Computed values

[PBEsol on HSE06 geometries] aluminum nitride, Mn at the Al position (MnAl), charge -1, spin 5/2, about C3v symmetry, nucleus: Al with 4 N at 1.89 Å, 4.99 Å from the atom with the most spin: quadrupole coupling eQVzz/h of ²⁷Al = 0.57 MHz, net spin on the atom (in its Voronoi cell) = 0.004 electrons